DFT results

| Compound | Symmetry | Functional | Result |
|---|---|---|---|
| ZrNiRh₂ | P4/mmm | DFT-r2SCAN | interband ε2 (3 eV) 26; interband ε2 (5 eV) 9.5 |
| Zr₂GaP | Cmcm | DFT-r2SCAN | interband ε2 (0.5 eV) 54; interband ε2 (0.75 eV) 37; interband ε2 (1 eV) 25; interband ε2 (1.25 eV) 20; interband ε2 (1.5 eV) 17; interband ε2 (2 eV) 15 |
| Mo₂Rh₃Ir₃ | Pm | DFT-r2SCAN | interband ε2 (0.5 eV) 73; interband ε2 (0.75 eV) 65; interband ε2 (1 eV) 46; interband ε2 (1.25 eV) 42; interband ε2 (1.5 eV) 45; interband ε2 (2 eV) 49 |
| Sc₆SiS₄ | Cmcm | DFT-r2SCAN | interband ε2 (3 eV) 5.4; interband ε2 (5 eV) 5.9 |
| Mg₂PdPt₉ | P4/mmm | DFT-r2SCAN | interband ε2 (0.5 eV) 133; interband ε2 (0.75 eV) 97; interband ε2 (1 eV) 66; interband ε2 (1.25 eV) 46; interband ε2 (1.5 eV) 32; interband ε2 (2 eV) 22 |
| Hf6TaSn | Pm-3 | DFT-r2SCAN | interband ε2 (0.5 eV) 90; interband ε2 (0.75 eV) 66; interband ε2 (1 eV) 33; interband ε2 (1.25 eV) 36; interband ε2 (1.5 eV) 39; interband ε2 (2 eV) 19 |
| CaGa2Sb2 | R-3m | r2SCAN+rVV10 | interband ε2 (0.5 eV) 0.01; interband ε2 (0.75 eV) 0.34; interband ε2 (1 eV) 1.8; interband ε2 (1.25 eV) 2.7; interband ε2 (1.5 eV) 4.2; interband ε2 (2 eV) 10 |
| GaAlO₂ | R-3m | DFT-r2SCAN | interband ε2 (3 eV) 5.2; interband ε2 (5 eV) 1.5 |